the surface reaction MoOI2_ads → MoI2_ads + O_ads on single-crystal Mo(110) was studied in optB88-vdW//rev-vdW-DF2 (remark: the same calculation in rev-vdW-DF2 missed its lab check; the saddle has no imaginary mode on a rigid slab), where its Ea from the adsorbed reactant equals 0.16 eV. the surface reaction CH3C(CH)CH2_ads → CH2C(CH)CH2_ads + H_ads on single-crystal Ru(10-15) was studied in rev-vdW-DF2 (remark: this method missed its lab check), where its Ea from the adsorbed reactant equals 0.07 eV.